Calculated properties

We ran DFT (PBEsol) on RbNa2Cu3P2 [R-3m, No. 166] and found that its lowest ω_opt(Γ) (< 0 if imaginary) is 91.38 cm-1.

We ran N12 on YScSb [I4/mmm, No. 139] and found that its lowest ω_opt(Γ) (< 0 if imaginary) is 90.56 cm-1.

We ran MACE-MPA-0 (machine-learned potential) on SrMnWO6 [P312, No. 149] and found that its lowest ω_opt(Γ) (< 0 if imaginary) is 94.13 cm-1.

When Ti3MoRu2 [P4/mmm] is calculated with SevenNet-0 (machine-learned potential), the lowest ω_opt(Γ) (< 0 if imaginary) is 70.72 cm-1.